r2SCAN run on orthorhombic ZrSi2 [Cmcm], Ar hopping between interstitial positions, at rest Ar takes a site of Si and pushes that atom out, at the highest saddle for diffusion along [100], Ar next to 3 Zr and 8 Si, host Si displaced off the lattice sites finished: minimum Ar-Zr distance = 2.59 Å, minimum Ar-Si distance = 2.67 Å, d(Ar–V_Si) with the vacancy at the nearest ideal Si site = 0.85 Å